monoclinic HfO2 [P21/c], Ba on Hf's site next to F on O's site, charge 0, spin 1/2, on the O site with 3 Hf at a mean 2.08 Å, about C1 symmetry, nucleus: Ba with 1 F at 2.40 Å and 7 O at 2.40 to 3.25 Å, part of the defect, 4.43 Å from the atom with the most spin
functional: r2SCAN on HSE06 geometries
remark: this charge is never the stable one; the isotropic part lacks core polarization
isotropic ¹³⁷Ba hyperfine coupling a: 91.2 MHz
anisotropic ¹³⁷Ba hyperfine parameter b (A∥ = a + 2b): 29.9 MHz

atomic N adsorbed on OCH3-terminated α-cristobalite SiO2(101) at 4.9 OCH3 per nm², coverage 0.61 per nm²
functional: r2SCAN+rVV10
remark: at best metastable, as a reacted form is lower in r2SCAN+rVV10
E_def,surf: 0.01 eV
adsorbate-surface interaction energy E_int at the adsorbed geometry: -0.10 eV
non-local van der Waals contribution to the adsorption energy: -0.08 eV
change in vibrational zero-point energy (ZPE) due to adsorption: 0.01 eV